DFT results

Within r2SCAN+rVV10, Sr2Ag4SnBi3 (space group P-4m2) is found to have a unscreened plasma energy of free electrons of 3.55 eV, a least unscreened plasma energy over polarisations of 1.68 eV, a lowest plasmon of 11.26 eV, a sunlight absorbed by an opaque piece of 46 %, a daylight through a 10 nm film of 32 % and a width of hyperbolic range of 0.39 eV.
ScCuAuAl (space group F-43m) was studied in r2SCAN, where its unscreened plasma energy of free electrons equals 5.08 eV, its lowest plasmon equals 14.03 eV, its plasmonic quality −ε1/ε2 at 633 nm equals 0.30, its sunlight absorbed by an opaque piece equals 43 %, its daylight through a 10 nm film equals 33 % and its mean interband ε2 from 800 to 2500 nm equals 24.
Within r2SCAN, CNSc6Sn2 (space group P4/mmm) is found to have a unscreened plasma energy of free electrons of 3.21 eV, a least unscreened plasma energy over polarisations of 3.00 eV, a lowest plasmon of 14.63 eV, a sunlight absorbed by an opaque piece of 55 %, a daylight through a 10 nm film of 35 % and a width of hyperbolic range of 0.00 eV.
Hf2Zr3P2Te4 (space group R-3m) was studied in r2SCAN+rVV10, where its unscreened plasma energy of free electrons equals 2.07 eV, its least unscreened plasma energy over polarisations equals 0.88 eV, its lowest plasmon equals 18.37 eV, its sunlight absorbed by an opaque piece equals 49 %, its daylight through a 10 nm film equals 29 % and its width of hyperbolic range equals 0.00 eV.
PdRh3Sn2 (space group Cmmm) was studied in r2SCAN, where its unscreened plasma energy of free electrons equals 4.16 eV, its least unscreened plasma energy over polarisations equals 3.72 eV, its lowest plasmon equals 17.33 eV, its plasmonic quality −ε1/ε2 at 633 nm equals 0.11, its sunlight absorbed by an opaque piece equals 41 % and its daylight through a 10 nm film equals 22 %.
Within r2SCAN, LaCu2Sn (space group Pmmn) is found to have a unscreened plasma energy of free electrons of 4.06 eV, a least unscreened plasma energy over polarisations of 2.81 eV, a lowest plasmon of 12.62 eV, a plasmonic quality −ε1/ε2 at 633 nm of 0.12, a sunlight absorbed by an opaque piece of 44 % and a daylight through a 10 nm film of 34 %.
Within r2SCAN, BiTiGeO6 (space group P-31c) is found to have a unscreened plasma energy of free electrons of 2.24 eV, a least unscreened plasma energy over polarisations of 1.90 eV, a lowest plasmon of 1.07 eV, a width of clear window above plasmon of 0.00 eV, a sunlight absorbed by an opaque piece of 75 % and a daylight through a 10 nm film of 68 %.
Tl2F5 (space group C2/c) was studied in r2SCAN, where its unscreened plasma energy of free electrons equals 3.09 eV, its least unscreened plasma energy over polarisations equals 2.88 eV, its lowest plasmon equals 1.98 eV, its width of clear window above plasmon equals 2.50 eV, its sunlight absorbed by an opaque piece equals 53 % and its daylight through a 10 nm film equals 98 %.
Within r2SCAN, CaY2Al2 (space group P4/mbm) is found to have a unscreened plasma energy of free electrons of 2.64 eV, a least unscreened plasma energy over polarisations of 1.90 eV, a lowest plasmon of 12.61 eV, a plasmonic quality −ε1/ε2 at 633 nm of 0.55, a sunlight absorbed by an opaque piece of 44 % and a daylight through a 10 nm film of 41 %.
Within r2SCAN, Ir3Rh3Ti2 (space group Pmmm) is found to have a unscreened plasma energy of free electrons of 5.87 eV, a least unscreened plasma energy over polarisations of 5.67 eV, a lowest plasmon of 12.01 eV, a sunlight absorbed by an opaque piece of 35 %, a daylight through a 10 nm film of 8 % and a width of hyperbolic range of 0.00 eV.
Within r2SCAN, S4Sc3Y (space group Cmmm) is found to have a unscreened plasma energy of free electrons of 6.23 eV, a least unscreened plasma energy over polarisations of 6.17 eV, a lowest plasmon of 2.85 eV, a width of clear window above plasmon of 0.00 eV, a plasmonic quality −ε1/ε2 at 633 nm of 3.1 and a sunlight absorbed by an opaque piece of 26 %.
Within r2SCAN, cubic Laves phase Os2U is found to have a unscreened plasma energy of free electrons of 2.80 eV, a lowest plasmon of 16.15 eV, a plasmonic quality −ε1/ε2 at 633 nm of 0.22, a sunlight absorbed by an opaque piece of 33 %, a daylight through a 10 nm film of 15 % and a mean interband ε2 from 800 to 2500 nm of 75.
La3NZn (space group Pnma) was studied in r2SCAN+rVV10, where its unscreened plasma energy of free electrons equals 1.61 eV, its least unscreened plasma energy over polarisations equals 1.48 eV, its lowest plasmon equals 11.48 eV, its plasmonic quality −ε1/ε2 at 633 nm equals 0.12, its sunlight absorbed by an opaque piece equals 44 % and its daylight through a 10 nm film equals 27 %.
YHf2P3 (space group P-3m1) was studied in r2SCAN, where its unscreened plasma energy of free electrons equals 4.73 eV, its least unscreened plasma energy over polarisations equals 3.94 eV, its lowest plasmon equals 18.53 eV, its sunlight absorbed by an opaque piece equals 48 %, its daylight through a 10 nm film equals 51 % and its width of hyperbolic range equals 0.00 eV.
GaIrMnPt (space group I-4m2) was studied in r2SCAN, where its unscreened plasma energy of free electrons equals 3.59 eV, its least unscreened plasma energy over polarisations equals 3.10 eV, its lowest plasmon equals 17.41 eV, its sunlight absorbed by an opaque piece equals 42 %, its daylight through a 10 nm film equals 14 % and its width of hyperbolic range equals 0.00 eV.
Within r2SCAN, Al16Ir9La2 (space group Immm) is found to have a unscreened plasma energy of free electrons of 3.70 eV, a least unscreened plasma energy over polarisations of 1.77 eV, a lowest plasmon of 16.71 eV, a sunlight absorbed by an opaque piece of 46 %, a daylight through a 10 nm film of 31 % and a width of hyperbolic range of 0.00 eV.